Q: What does PBEsol give for the (110) surface of Li4SrN2 in I41/amd (4.0 Å film)?
A: The mean NN distance is 1.984 angstrom, the slab thickness between the outermost nuclei is 3.191 angstrom and the smallest interatomic separation is 1.807 angstrom.

Task: estimate the AM05 result for a BiGa2P(11-20) slab in R3m (4.2 Å film).
Answer: calculated direct band gap 1.556 eV

Task: estimate the LDA result for Al3AsInSb3 in R3m.
Answer: C33 111.8 GPa, C44 26.86 GPa, ν_VRH 0.275 and hardness (Vickers, empirical estimate) 4.492 GPa

Task: estimate the PET-OMAD-S (machine-learned potential) result for MgZrRuGa in F-43m.
Answer: average volume per atom 17 Å³/atom

Task: estimate the r²SCAN+D4 result for the (11-20) surface of Na3I2Br in P-6m2 (6.5 Å film).
Answer: electron affinity (EA) 1.9 eV

Q: What does PBE give for F(O) (site 6 of 6) in AlGa3Mg2O8 in Cm (6.25% F)?
A: The a is 10.36 angstrom, the cell parameter along the b axis is 5.988 angstrom, the lattice constant c is 5.989 angstrom, the average distance from the dopant site to its 4 nearest neighbors is 2.168 angstrom and the per-atom volume change ΔV/V0 is 3.007 %.

Q: What does PET-MAD-S 1.6 (machine-learned potential) give for a sheet of Ta2WS6?
A: The enthalpy of formation is -1.1 eV/atom.

Task: estimate the MACE-MPA-0+D3(BJ) (machine-learned potential) result for a sheet of Al4S2SeTe.
Answer: enthalpy of formation -0.6 eV/atom